Computed values

Calculations on a S(O)-F(i) pair in monoclinic hafnia (charge 0, spin 1/2, on the O site with 3 Hf at a mean 2.08 Å, about C1 symmetry, nucleus: Hf with 6 O at 2.12 to 2.31 Å, 1 F at 2.24 Å and 1 S at 2.45 Å, 2.45 Å from the atom with the most spin) with HSE06 (remark: this charge is never the stable one) yield a net spin on the atom (in its Voronoi cell) of 0.015 electrons, a net p spin on the atom (in its PAW sphere) of 0.001 electrons and a net d spin on the atom (in its PAW sphere) of 0.009 electrons. With DD-PBE0 on HSE06 geometries, we obtain for an Ag(Si) center in zinc-blende silicon carbide (3C polytype, charge 0, spin 3/2, about Td symmetry, nucleus: Si with 4 C at 1.88 to 1.89 Å, 6.18 Å from the atom with the most spin, mean of 12 alike) a net spin on the atom (in its Voronoi cell) of 0.004 electrons.